compound & symmetry & case & method & remark & E_surf [J m⁻²] \\
\hline
Mn3P & Cmcm & (001) surface, 5.2 Å film & GGA-PBEsol & not the ground state; doubtful & 2.74 \\
tetragonal MoFe4(101) surface & I4/m, No. 87 & 7.9 Å film & optPBE-vdW & doubtful: it includes the strain energy of another functional's geometry & 2.79 \\